According to PET-OMat-S (machine-learned potential), Ta2B [P-3m1] has a lowest optical phonon at the zone centre (negative if imaginary) of 137.7 cm⁻¹.

According to DFT (LDA), ScAlN2 [P-4m2] (biaxially strained by +1.5% in the (100) plane, cell otherwise fixed) has a calculated band gap of 2.1 eV.